| Crystal | Space group | Case | Theory | Strain normal to the (0001) plane [%] |
|---|---|---|---|---|
| Ba2STe | R-3m | +1.5% biaxial strain in the (0001) plane | r2SCAN meta-GGA | -1.411 |
| KAgBr2 | P-3m1 | +1.5% equibiaxial strain in (0001) | DFT (PBEsol) | -1.226 |
| ordered RuGe0.75Si0.25 | R3 | -2.25% equibiaxial strain in (0001) | r2SCAN meta-GGA | 1.439 |
| Ti2AlN MAX phase | - | -1.6% equibiaxial strain in (0001) | DFT (PBE) | 0.994 |